Simulation summary

HSE06 gives CsSnF3 [R-3] a calculated least direct gap of 5.11 eV.
PBE predicts that CuBe2 [Fd-3m] has a bulk modulus of 138 GPa.